Calculated properties

MnP-type nickel germanide, +2% (001) biaxial strain, out-of-plane dimension fixed by GGA-PBEsol -> mean distance to the nearest neighbour 2.346 Å, shortest distance from Ge to its first shell of neighbours 2.346 Å, longest distance from Ge to its first shell of neighbours 2.506 Å
GeSe, sheet, +3% uniaxial strain along a shortest lattice vector, other dimensions held by GGA-PBEsol -> mean distance to the nearest neighbour 2.497 Å, height between the outermost atoms 2.625 Å, shortest distance from Se to its first shell of neighbours 2.497 Å, longest distance from Se to its first shell of neighbours 2.698 Å
Cd2MgTe3 (P3m1, #156), keeping the MgZn2Te3 lattice by GGA-PBEsol -> mean distance to the nearest neighbour 2.677 Å, mean distance from the Cd site to its 4 nearest neighbours 2.694 Å
SnF2 (stannous fluoride) (P41212, #92), initial structure: P212121 by GGA-PBE (remark: doubtful) -> mean distance to the nearest neighbour 2.136 Å, lattice constant c 8.460 Å, shortest distance from Sn to another atom 2.136 Å
Sc2BiLuO6 (R32, #155), keeping the TiBiSc2O6 lattice by GGA-PBE -> mean distance to the nearest neighbour 2.116 Å, mean distance from the Lu site to its 3 nearest neighbours 2.141 Å
MoTaS2Se2 (P-6m2), +1.5% shear strain between [11-20] and [1-100] by PBE+D3(BJ) -> mean distance to the nearest neighbour 2.491 Å, shortest distance from Mo to its first shell of neighbours 2.523 Å, longest distance from Mo to its first shell of neighbours 2.534 Å
CoAu6Si (P4/mmm), on the lattice of CoPd6Si by DFT-LDA -> mean distance to the nearest neighbour 2.655 Å, mean distance from the Au site to its 12 nearest neighbours 2.673 Å
ZrTi3O8 (C222), +2.4% biaxial strain in the (010) plane, other dimensions held by GGA-PBE -> mean distance to the nearest neighbour 1.998 Å, shortest distance from O to its first shell of neighbours 1.967 Å, longest distance from O to its first shell of neighbours 2.124 Å
TaCdO3 (Pm-3m, #221), keeping the HgTaO3 lattice by GGA-PBE -> mean distance to the nearest neighbour 2.188 Å, mean distance from the Cd site to its 12 nearest neighbours 2.858 Å
trigonal Te (P3121), -2.4% biaxial strain in the (0001) plane, other dimensions held by PBE+D3(BJ) -> mean distance to the nearest neighbour 2.912 Å, shortest distance from Te to its first shell of neighbours 2.912 Å, longest distance from Te to its first shell of neighbours 2.912 Å
NbCrCN (P4/mmm, #123), keeping the TiNbCN lattice by GGA-PBE -> mean distance to the nearest neighbour 2.183 Å, mean distance from the Cr site to its 6 nearest neighbours 2.189 Å
Nb3TaO8 (C222), +2% biaxial strain in the (100) plane, other dimensions held by r²SCAN -> mean distance to the nearest neighbour 1.996 Å, shortest distance from Nb to its first shell of neighbours 1.959 Å, longest distance from Nb to its first shell of neighbours 2.256 Å
Al3GaIn2P6 (Cm, #8), keeping the In2GaAl3As6 lattice by GGA-PBE -> mean distance to the nearest neighbour 2.504 Å, mean distance from the P site to its 4 nearest neighbours 2.549 Å
SnTiS4 (Cmmm, #65), keeping the HfSnS4 lattice by GGA-PBEsol -> mean distance to the nearest neighbour 2.474 Å, mean distance from the Ti site to its 6 nearest neighbours 2.457 Å
ordered InGa0.5Al0.5O3 (P-6m2, #187), +1% (0001) biaxial strain, out-of-plane dimension fixed by GGA-PBEsol -> mean distance to the nearest neighbour 1.975 Å, shortest distance from In to its first shell of neighbours 2.196 Å, longest distance from In to its first shell of neighbours 2.197 Å
InGa3Te4 (P3m1), +1.5% uniaxial strain along [1-100], other dimensions held by PBE+D3(BJ) -> mean distance to the nearest neighbour 2.635 Å, shortest distance from Ga to its first shell of neighbours 2.448 Å, longest distance from Ga to its first shell of neighbours 2.720 Å
TiZrHfN3 (C2/m, #12), +1% (001) biaxial strain, out-of-plane dimension fixed by r²SCAN -> mean distance to the nearest neighbour 2.203 Å, shortest distance from Zr to its first shell of neighbours 2.254 Å, longest distance from Zr to its first shell of neighbours 2.305 Å
Sn3Ge5 (Pm), +3% shear strain between [100] and [010] by GGA-PBEsol -> mean distance to the nearest neighbour 2.561 Å, shortest distance from Sn to its first shell of neighbours 2.605 Å, longest distance from Sn to its first shell of neighbours 2.772 Å
ordered Hf0.5Ti0.5O2 (Pc, #7), keeping the HfZrO4 lattice by GGA-PBEsol -> mean distance to the nearest neighbour 1.920 Å, mean distance from the Ti site to its 7 nearest neighbours 2.163 Å
Ru3Pt2CoFe2 (Pmm2, #25), keeping the Fe2CoPt2Ni3 lattice by GGA-PBEsol -> mean distance to the nearest neighbour 2.503 Å, mean distance from the Ru site to its 12 nearest neighbours 2.558 Å
Sn3S5Se (P3m1, #156), -2.25% (0001) biaxial strain, out-of-plane dimension fixed by PBE+D3(BJ) -> mean distance to the nearest neighbour 2.577 Å, shortest distance from S to its first shell of neighbours 2.564 Å, longest distance from S to its first shell of neighbours 2.569 Å
LuNbSe4 (P-6m2), +1% biaxial strain in the (0001) plane, other dimensions held by PBE+D3(BJ) -> mean distance to the nearest neighbour 2.703 Å, shortest distance from Nb to its first shell of neighbours 2.630 Å, longest distance from Nb to its first shell of neighbours 2.630 Å
Re2TaTi (Pmmm, #47), +2% (010) biaxial strain, out-of-plane dimension fixed by GGA-PBEsol -> mean distance to the nearest neighbour 2.698 Å, shortest distance from Ti to its first shell of neighbours 2.698 Å, longest distance from Ti to its first shell of neighbours 2.795 Å
Bi3LaO8 (Cm, #8), +4.5% (100) biaxial strain, out-of-plane dimension fixed by r²SCAN -> mean distance to the nearest neighbour 2.145 Å, shortest distance from La to its first shell of neighbours 2.376 Å, longest distance from La to its first shell of neighbours 2.781 Å